Computed values

We ran r2SCAN-D4//PBE0-D3(BJ) on the gas-phase reaction Ir(C5Me5)(chd) + H2 → IrH(chd) + C5Me5H (chd: 1,3-cyclohexadiene) (remark: not checked against measurements) and found that its reaction enthalpy at 298 K is 246.1 kJ/mol.
When gas-phase ligand exchange between HfI4 and Si2H6 to form HfHI3 and SiH3SiH2I is calculated with CCSD(T)//ωB97X-D3(BJ) (remark: not checked against measurements), the reaction enthalpy at 298 K is 116.9 kJ/mol.